AgCuSn8 [C222] by GGA-PBEsol => volume per atom 24.1 Å³/atom
RuNbO4 [Cmmm] by WC => density of states within about 0.2 eV of the Fermi energy 0.670 states/eV per atom, spin polarisation in the vicinity of the Fermi level -9.92 %, highest spin moment of any atom 0.135 Bohr magnetons
ScBiSb2Te6, two-dimensional structure by DFT-LDA (remark: doubtful) => VBM depth below vacuum 5.06 eV
Sr3Zr2SnO9 [P4/mmm] by GGA-PBE => elastic stiffness coefficient c13 74.78 GPa, elastic stiffness coefficient c33 302.7 GPa, elastic stiffness coefficient c44 75.40 GPa, Poisson's ratio from the Hill-averaged bulk and shear moduli 0.252, polycrystalline longitudinal sound velocity 6.998 km s⁻¹, transverse wave speed cT in a polycrystalline solid 4.028 km s⁻¹
SbTaS2Se2 [P-6m2], uniaxial strain ε = -0.5% along [11-20] by vdW-DF-C09 => density of states within about 0.2 eV of the Fermi energy 0.602 states/eV per atom
Mo3S4Te2, two-dimensional structure, uniaxial strain of +1.6% parallel to the shortest primitive vector by GGA-PBEsol (remark: doubtful) => electron affinity χ 3.50 eV
Pb2TiSiO6 [P4/mmm] by GGA-PBEsol => volume per atom 11.2 Å³/atom
Ba2Mn2NiF10 [C2/m] by PBE+U => volume per atom 14.7 Å³/atom
ZrSe3 [P21/m] by HSE06 hybrid DFT => calculated Eg^dir 1.398 eV
RuNiCu2 [P4/mmm] by GGA-PBEsol => density of states within about 0.2 eV of the Fermi energy 1.406 states/eV per atom, average band velocity magnitude at EF 2.092 10⁵ m/s, spin polarisation in the vicinity of the Fermi level -44.61 %, highest spin moment of any atom 0.672 Bohr magnetons, direction-averaged ωp 4.677 eV, Drude plasma frequency for light polarized in the basal plane 4.798 eV
SnWO5 [Cc], -3% uniaxial strain along [010] by TPSS (remark: doubtful) => effective mass of electrons 1.35 m₀
HfZrO4 [C2/m], +0.5% biaxial strain in the (010) plane by GGA-PBE => cell length a 12.02 Å, cell length b 3.589 Å, c lattice constant 6.276 Å, volumetric mass density 8.315 g/cm³, mean nearest-neighbour distance 2.207 Å, shortest Hf–neighbor distance in the first coordination shell 2.205 Å